DFT results

When the initial uptake of MoCl5 after the inhibitor bis(dimethylamino)dimethylsilane (100 Pa; a layer with a one-molecule gap in each cell wherever it stays) on clean (0001) surface of cobalt in comparison with amorphous SiO₂ bearing 4.1 OH per square nanometer (precursor pressure of 10 Pa) is calculated with transition-state theory on rev-vdW-DF2//r2SCAN+rVV10 (no better than guessing on published processes) (remark: this method missed its lab check on sticking probabilities; first steps on ideal surfaces, not a film's selectivity; one patch of a glass that a learned potential made; the slab has a lower form; this approach missed its lab check on selectivity), the log10 uptake rate on Co(0001) minus log10 uptake rate on SiO₂ at 250 °C is 6.9.